{"compound": "rutile MgF2", "method": "PBE", "softest optical mode frequency at q = 0 (negative if unstable) [1/cm]": 90.72, "direction-averaged optical dielectric constant": 1.971, "direction-averaged n(0)": 1.404, "double refraction (n_e − n_o)": 0.012, "experiment": "electronic permittivity 1.9 (rutile), refractive index 1.384 (middle of the visible, about 550 nm), size of the birefringence 0.012 (single crystal, green light, optically positive)"}
{"compound": "ordered GaP0.5Sb0.5", "space_group": "R3m", "system": "at 8 gigapascals", "method": "r2SCAN", "softest optical mode frequency at q = 0 (negative if unstable) [1/cm]": 49.14}
{"compound": "ordered Sc0.5In0.5N", "space_group": "P3m1", "method": "PBE", "softest optical mode frequency at q = 0 (negative if unstable) [1/cm]": 120.5, "direction-averaged optical dielectric constant": 6.964, "direction-averaged n(0)": 2.639}
{"compound": "GeSi3C3Sn", "space_group": "P3m1", "method": "GFN1-xTB (tight binding)", "softest optical mode frequency at q = 0 (negative if unstable) [1/cm]": 47.68}
{"compound": "Cd2Zn2S3Te", "space_group": "P3m1", "method": "Stillinger-Weber (force field)", "softest optical mode frequency at q = 0 (negative if unstable) [1/cm]": 49.35}
{"compound": "ordered In0.25Al0.75As", "space_group": "P-4m2", "system": "at the lattice parameters of GaAl3As4", "method": "PBE", "softest optical mode frequency at q = 0 (negative if unstable) [1/cm]": 51.17}
{"compound": "Ni2TlAl", "space_group": "P4/mmm", "method": "MACE-MPA-0 (machine-learned potential)", "softest optical mode frequency at q = 0 (negative if unstable) [1/cm]": 22.90}
{"compound": "LiBaP", "space_group": "P-62m", "method": "PBE+D3(BJ)", "softest optical mode frequency at q = 0 (negative if unstable) [1/cm]": 77.06}
{"compound": "Sc2GaN3", "space_group": "Immm", "method": "PBE", "softest optical mode frequency at q = 0 (negative if unstable) [1/cm]": 69.58, "direction-averaged optical dielectric constant": 9.788}
{"compound": "ScNbC2", "space_group": "R-3m", "method": "PET-OMat-S (machine-learned potential)", "softest optical mode frequency at q = 0 (negative if unstable) [1/cm]": 182.8}
{"compound": "NaLiS2", "space_group": "P63/mmc", "method": "PBEsol", "softest optical mode frequency at q = 0 (negative if unstable) [1/cm]": -46.46}
{"compound": "ordered Si0.5Ge0.25Sn0.25", "space_group": "R3m", "system": "under uniaxial strain of +2.4% in the [1-100] direction, other dimensions fixed", "method": "GFN1-xTB (tight binding)", "softest optical mode frequency at q = 0 (negative if unstable) [1/cm]": 43.51}